## amorphous Si59Sc24Ta12Sr5 oxynitride with 8% N
DFT (r2SCAN) results
remark: a learned potential made the glass
energy of formation: -2.932 eV atom⁻¹

## amorphous Al59Si23Y18 oxide
DFT (r2SCAN) results
remark: a learned potential made the glass
energy of formation: -3.199 eV atom⁻¹